Computed values

r²SCAN+rVV10 run on BaSrAuSb [#216] finished: electron density of states mass = 1.0 m_e, effective density of conduction states at 300 K = 2.6e+19 per cm³, distance to the next conduction band = 0.83 eV, hole mass = 0.28 m_e, hole density of states mass = 1.5 m_e, effective density of valence states at 300 K = 4.7e+19 per cm³
r²SCAN+rVV10 run on HoH2Br [R-3m] finished: electron density of states mass = 2.7 m_e, effective density of conduction states at 300 K = 1.1e+20 per cm³, distance to the next conduction band = 0.43 eV, hole mass = 0.28 m_e, hole density of states mass = 0.65 m_e, effective density of valence states at 300 K = 1.3e+19 per cm³
DFT (r2SCAN) run on Cd(HF2)2 [#70] finished: electron density of states mass = 0.51 m_e, effective density of conduction states at 300 K = 9.1e+18 per cm³, distance to the next conduction band = 3.61 eV, hole mass = 7.7 m_e, hole density of states mass = 19 m_e, effective density of valence states at 300 K = 2e+21 per cm³
r²SCAN+rVV10 run on Cs2InI5 [I4mm] finished: electron density of states mass = 0.43 m_e, effective density of conduction states at 300 K = 7.2e+18 per cm³, distance to the next conduction band = 2.00 eV, hole mass = 1.8 m_e, hole density of states mass = 4.3 m_e, effective density of valence states at 300 K = 2.2e+20 per cm³
r²SCAN+rVV10 run on Cs2AgGdBr6 [#225] finished: electron density of states mass = 27 m_e, effective density of conduction states at 300 K = 3.4e+21 per cm³, distance to the next conduction band of its spin = 0.04 eV, distance to the conduction bottom of the other spin = 0.89 eV, hole mass = 0.79 m_e, hole density of states mass = 4.6 m_e
r²SCAN+rVV10 run on C28H28N2Ni2O14 [#2] finished: electron density of states mass = 21 m_e, effective density of conduction states at 300 K = 2.3e+21 per cm³, distance to the next conduction band of its spin = 0.85 eV, hole density of states mass = 21 m_e, effective density of valence states at 300 K = 2.4e+21 per cm³, distance to the next valence band of its spin = 0.05 eV
r²SCAN+rVV10 run on Rb2AgHCl6 [#14] finished: electron density of states mass = 2.2 m_e, effective density of conduction states at 300 K = 8.4e+19 per cm³, distance to the next conduction band = 0.04 eV, hole mass = 4.3 m_e, hole density of states mass = 10 m_e, effective density of valence states at 300 K = 8.4e+20 per cm³
DFT (r2SCAN) run on CuAl3Se5 [P1] finished: electron density of states mass = 0.21 m_e, effective density of conduction states at 300 K = 2.4e+18 per cm³, distance to the next conduction band = 1.46 eV, hole mass = 2.0 m_e, hole density of states mass = 3.6 m_e, effective density of valence states at 300 K = 1.7e+20 per cm³
DFT (r2SCAN) run on NaLa(SO4)2·H2O [#152] finished: electron density of states mass = 45 m_e, effective density of conduction states at 300 K = 7.5e+21 per cm³, distance to the next conduction band = 0.00 eV, hole mass = 12 m_e, hole density of states mass = 18 m_e, effective density of valence states at 300 K = 1.9e+21 per cm³
DFT (r2SCAN) run on SmEuCuS3 [Pnma] finished: electron density of states mass = 1.2 m_e, effective density of conduction states at 300 K = 3.3e+19 per cm³, distance to the next conduction band of its spin = 0.17 eV, distance to the next valence band of its spin = 0.00 eV
DFT (r2SCAN) run on Na3La2(BO3)3 [#38] finished: electron density of states mass = 0.60 m_e, effective density of conduction states at 300 K = 1.2e+19 per cm³, distance to the next conduction band = 1.09 eV, hole mass = 5.2 m_e, hole density of states mass = 7.0 m_e, effective density of valence states at 300 K = 4.6e+20 per cm³
r²SCAN+rVV10 run on Fr2TlAs [#38] finished: electron density of states mass = 0.94 m_e, effective density of conduction states at 300 K = 2.3e+19 per cm³, distance to the next conduction band = 1.33 eV, hole mass = 2.2 m_e, hole density of states mass = 3.7 m_e, effective density of valence states at 300 K = 1.8e+20 per cm³
r²SCAN+rVV10 run on calcium selenide [#160] finished: electron density of states mass = 1.5 m_e, effective density of conduction states at 300 K = 4.4e+19 per cm³, distance to the next conduction band = 1.53 eV, hole mass = 0.59 m_e, hole density of states mass = 2.1 m_e, effective density of valence states at 300 K = 7.5e+19 per cm³
DFT (r2SCAN) run on Sr5Mn2N6 [#15] finished: electron density of states mass = 0.89 m_e, effective density of conduction states at 300 K = 2.1e+19 per cm³, distance to the next conduction band of its spin = 0.32 eV, hole mass = 13 m_e, hole density of states mass = 12 m_e, effective density of valence states at 300 K = 1.1e+21 per cm³
r²SCAN+rVV10 run on C19H15FeNO3 [#2] finished: electron density of states mass = 12 m_e, effective density of conduction states at 300 K = 1.1e+21 per cm³, distance to the next conduction band = 0.08 eV, hole density of states mass = 25 m_e, effective density of valence states at 300 K = 3.1e+21 per cm³, distance to the next valence band = 0.00 eV
r²SCAN+rVV10 run on K4Na2SbAs [#187] finished: electron density of states mass = 0.16 m_e, effective density of conduction states at 300 K = 1.6e+18 per cm³, distance to the next conduction band = 1.98 eV, hole mass = 2.2 m_e, hole density of states mass = 3.7 m_e, effective density of valence states at 300 K = 1.8e+20 per cm³
DFT (r2SCAN) run on BaAg2SiSeS3 [#8] finished: electron density of states mass = 0.24 m_e, effective density of conduction states at 300 K = 3e+18 per cm³, distance to the next conduction band = 1.66 eV, hole mass = 0.54 m_e, hole density of states mass = 0.53 m_e, effective density of valence states at 300 K = 9.8e+18 per cm³
r²SCAN+U+rVV10 run on TlSn2VBr8 [P-1] finished: electron density of states mass = 3.9 m_e, effective density of conduction states at 300 K = 1.9e+20 per cm³, distance to the next conduction band of its spin = 1.06 eV, distance to the conduction bottom of the other spin = 1.29 eV, hole mass = 2.3 m_e, hole density of states mass = 3.3 m_e
DFT (r2SCAN) run on La5As2O10Br [C2/m] finished: electron density of states mass = 1.0 m_e, effective density of conduction states at 300 K = 2.6e+19 per cm³, distance to the next conduction band = 0.36 eV, hole mass = 7.7 m_e, hole density of states mass = 12 m_e, effective density of valence states at 300 K = 1.1e+21 per cm³
DFT (r2SCAN) run on NaTiO(AsO4) [#14] finished: electron density of states mass = 1.6 m_e, effective density of conduction states at 300 K = 4.9e+19 per cm³, distance to the next conduction band = 0.20 eV, hole mass = 5.1 m_e, hole density of states mass = 13 m_e, effective density of valence states at 300 K = 1.2e+21 per cm³
r²SCAN+rVV10 run on CeTbAgS4 [#74] finished: electron density of states mass = 28 m_e, effective density of conduction states at 300 K = 3.6e+21 per cm³, distance to the next conduction band = 0.00 eV, hole mass = 1.8 m_e, hole density of states mass = 5.8 m_e, effective density of valence states at 300 K = 3.5e+20 per cm³
r²SCAN+rVV10 run on AuInSe2 [#84] finished: electron density of states mass = 0.66 m_e, effective density of conduction states at 300 K = 1.4e+19 per cm³, distance to the next conduction band = 0.29 eV, hole mass = 0.87 m_e, hole density of states mass = 1.6 m_e, effective density of valence states at 300 K = 5.1e+19 per cm³
r²SCAN+rVV10 run on K3Tm2BiSe6 [#12] finished: electron density of states mass = 1.3 m_e, effective density of conduction states at 300 K = 3.8e+19 per cm³, distance to the next conduction band = 0.25 eV, hole mass = 1.4 m_e, hole density of states mass = 5.2 m_e, effective density of valence states at 300 K = 3e+20 per cm³
r²SCAN+rVV10 run on KTlB2Cl8 [#148] finished: electron density of states mass = 11 m_e, effective density of conduction states at 300 K = 8.6e+20 per cm³, distance to the next conduction band = 0.13 eV, hole mass = 6.8 m_e, hole density of states mass = 13 m_e, effective density of valence states at 300 K = 1.2e+21 per cm³
DFT (r2SCAN) run on Nd2Tc2O7 [Fd-3m] finished: electron density of states mass = 3.5 m_e, effective density of conduction states at 300 K = 1.6e+20 per cm³, distance to the next conduction band of its spin = 0.00 eV, hole mass = 3.9 m_e, hole density of states mass = 3.5 m_e, effective density of valence states at 300 K = 1.6e+20 per cm³
r²SCAN+rVV10 run on K3NaTl2Cl6 [#12] finished: electron density of states mass = 0.67 m_e, effective density of conduction states at 300 K = 1.4e+19 per cm³, distance to the next conduction band = 0.99 eV, hole mass = 5.2 m_e, hole density of states mass = 11 m_e, effective density of valence states at 300 K = 9.1e+20 per cm³
DFT (r2SCAN) run on CaAl9ZrO15(BO3) [P63/m] finished: electron density of states mass = 1.1 m_e, effective density of conduction states at 300 K = 3e+19 per cm³, distance to the next conduction band = 0.45 eV, hole mass = 8.4 m_e, hole density of states mass = 16 m_e, effective density of valence states at 300 K = 1.6e+21 per cm³
DFT (r2SCAN) run on SrCu(SeO3)2 [C2/c] finished: electron density of states mass = 18 m_e, effective density of conduction states at 300 K = 1.9e+21 per cm³, distance to the next conduction band of its spin = 0.00 eV, hole mass = 48 m_e, hole density of states mass = 15 m_e, effective density of valence states at 300 K = 1.5e+21 per cm³
DFT (r2SCAN) run on Ba6Ca2Ru3TaO18 [#8] finished: electron density of states mass = 5.4 m_e, effective density of conduction states at 300 K = 3.1e+20 per cm³, distance to the next conduction band of its spin = 0.02 eV, hole mass = 11 m_e, hole density of states mass = 7.3 m_e, effective density of valence states at 300 K = 4.9e+20 per cm³
r²SCAN+rVV10 run on Rb2Ag2NpTe4 [#12] finished: electron density of states mass = 4.3 m_e, effective density of conduction states at 300 K = 2.3e+20 per cm³, distance to the next conduction band of its spin = 0.00 eV, hole mass = 0.99 m_e, hole density of states mass = 2.7 m_e, effective density of valence states at 300 K = 1.1e+20 per cm³
r²SCAN+rVV10 run on Li2CaRuCl8 [#2] finished: electron density of states mass = 15 m_e, effective density of conduction states at 300 K = 1.4e+21 per cm³, distance to the next conduction band of its spin = 0.10 eV, hole mass = 5.7 m_e, hole density of states mass = 7.5 m_e, effective density of valence states at 300 K = 5.1e+20 per cm³
DFT (r2SCAN) run on NaCuCdSe2 [#13] finished: electron density of states mass = 0.34 m_e, effective density of conduction states at 300 K = 5.1e+18 per cm³, distance to the next conduction band = 0.16 eV, hole mass = 0.88 m_e, hole density of states mass = 1.2 m_e, effective density of valence states at 300 K = 3.4e+19 per cm³